Computed values

1. (2×1)-reconstructed Si(100) with each dimer atom capped by a single Cl compared with amorphous SiO2 bearing 4.1 OH/nm², initial uptake of B2H6 with no inhibitor, precursor supplied at 10 Pa: transition-state theory on HSE06-D3(BJ)//r2SCAN+rVV10 (no better than guessing on published processes) (remark: r2SCAN+rVV10 missed its lab check on sticking probabilities; first steps on ideal surfaces, not a film's selectivity; one patch of a glass that a learned potential made; the limits are for a further step that takes 1 s or no time; the slab has a lower form; this approach missed its lab check on selectivity) lower limit of the log10 uptake rate ratio (Cl-terminated Si/SiO2) at 400 °C -14.9, lower limit of the log10 uptake rate ratio (Cl-terminated Si/SiO2) at 500 °C -14.7, lower limit of the log10 uptake rate ratio (Cl-terminated Si/SiO2) at 600 °C -14.5, upper limit on the base-10 logarithm of the ratio of precursor uptake rates on chlorine-passivated silicon versus SiO2 at 400 °C -7.9, upper limit on the base-10 logarithm of the ratio of precursor uptake rates on chlorine-passivated silicon versus SiO2 at 500 °C -6.8, upper limit on the base-10 logarithm of the ratio of precursor uptake rates on chlorine-passivated silicon versus SiO2 at 600 °C -5.9